Calculated properties

| Compound | Space group | Functional | Remark | top zone-centre optical mode [1/cm] |
|---|---|---|---|---|
| monoclinic Cd2HgSeTe2 | No. 8 | r²SCAN | without LO-TO splitting | 173 |